HSE06 run on B1 magnesia, Na at the Mg position adjacent to Ti at the Mg position, ground-state configuration in each charge state (remark: the supercell may bias an open shell's anisotropy; not checked against measurements) finished: change in charged-state formation energy at E_F = VBM, q = -1, hydrostatic ΔV/V = -1.5% = 143 meV, change in charged-state formation energy at E_F = VBM, q = -1, hydrostatic ΔV/V = +1.5% = -140 meV, formation energy relative to the unstrained crystal at -2% biaxial strain in the (001) plane, most stable orientation, defect charge -1, Fermi energy at the valence band edge = 180 meV, formation energy relative to the unstrained crystal at +2% biaxial strain in the (001) plane, most stable orientation, defect charge -1, Fermi energy at the valence band edge = -288 meV, ΔE_form (-1% strain, uniaxial stress ∥ [110], q = -1, E_F at VBM, most stable orientation) = 15 meV, ΔE_form (+1% strain, uniaxial stress ∥ [110], q = -1, E_F at VBM, most stable orientation) = -113 meV
RPBE on r2SCAN geometries run on Na atom inserted into amorphous Ni50Zr50, optimized from starting points in the largest free-volume pockets, avg. over sites (remark: not checked against measurements; a learned potential made the glass; other atoms move most in some hops) finished: solution energy at the easiest hop's saddle against bulk Na = 3.06 eV
HSE06-D3//r2SCAN+rVV10 run on SiMe3(NMe2) adsorbed on chlorinated α-Al2O3(0001), with 5.1 terminal Cl and 5.1 bridging OH per nm², 0.73 intact molecules per nm² (remark: not checked against measurements) finished: adsorption energy (negative if bound) = -0.39 eV
r2SCAN+rVV10 run on Si0.5Ge0.5(100)(2×1) with two H per dimer (one on each atom), etch step (*Si)Si(OH)3 + H2O(g) → *SiH + Si(OH)4(g) (H2O breaking the last Si-Si back bond; once the site has reacted with 2 H2O), Si center with initial d(Si–O) = 1.63, 1.64, 1.64 Å and d(Si–Si) = 2.35 Å, breaking the 2.35 Å bond, cell area 1.22 nm² (remark: one random arrangement of the alloy) finished: change in outward dipole moment per cell from the initial surface to the transition state = 0.42 e Å, partial atomic charge (Hirshfeld) of the reacting O in the transition structure = -0.11 e, partial atomic charge (Hirshfeld) of the reacting H in the transition structure = 0.14 e
RPBE//rev-vdW-DF2 run on *SiHCl2 → *SiHCl + *Cl on the Si/Ti-terminated Ti5Si3(0001) facet (remark: the program warned about an electronic state; no saddle was found on the path) finished: activation energy along the proposed path, from the adsorbed reactant = 0.24 eV
HSE06-D3(BJ)//r2SCAN+rVV10 run on otherwise H-covered Ge(001) with a (2×1) reconstruction, reaction Si(SiH3)4(g) → Si(SiH3)3* + SiH3* (dissociative adsorption) at the two atoms of one dimer (bare Ge and bare Ge), 2.56 nm² simulation cell (remark: not checked against measurements) finished: reactant adsorption energy (negative if bound) = -0.86 eV, reaction energy from separated reactants to product = -2.66 eV
ωB97M-V/SMD//B3LYP-D4 run on cleavage of the V–O bond by aqueous F⁻ in the VO(OH)2-OVO(OH)2 cluster model of V2O5, extra explicit waters: 3, etchant: 1 M, path: new group binds to the metal first (remark: this method missed its lab check; includes the metal's uptake of water; the metal may hold too few waters; forms with a further bridge, which can be much lower, were left out) finished: electronic energy ΔE of the intact-bond intermediate with a new non-aqua ligand on the metal, measured from the isolated reactants = -101.5 kJ mol⁻¹
r²SCAN run on a-GaZnO (Ga:Zn = 1:5), Zn atom (bonded to 3 O; to 4 O without the defect; 1.94 Å from the defect) at an O vacancy (charge 0; the missing O was bonded to 5 Zn; nearest metals Zn at 1.9 Å, Zn at 2.0 Å, Zn at 2.1 Å, Zn at 2.4 Å and Zn at 2.6 Å) (remark: not checked against measurements; a learned potential made the glass; with the core hole its sign may differ) finished: initial-state contribution to the Zn 1s binding energy shift from the average over Zn atoms in the defect-free film = 0.76 eV, initial-state ΔBE(Zn 1s) vs. the same atom without the defect = 0.58 eV